* Zr2AlN (P63/mmc): r2SCAN resistivity ρ at 300 K 24.4 micro-ohm cm
* C₂HfTa (R3̄m): r2SCAN resistivity ρ at 300 K 16.4 micro-ohm cm
* AlGeTeY (P3̄m1): r2SCAN resistivity ρ at 300 K 134.3 micro-ohm cm
* LaRh (P63/mmc): r2SCAN resistivity ρ at 300 K 22.5 micro-ohm cm
* C₃MgN₂Ti₄ (R3̄m): r2SCAN resistivity ρ at 300 K 20.1 micro-ohm cm
* Cu₃NiTi₃W₂ (I4mm): r2SCAN resistivity ρ at 300 K 22.2 micro-ohm cm
* CrB-type BV: r2SCAN resistivity ρ at 300 K 10.1 micro-ohm cm [measured: resistivity = 35 μΩ cm (293 K)]
* C₂Nb₂Zr (Immm): r2SCAN resistivity ρ at 300 K 17.6 micro-ohm cm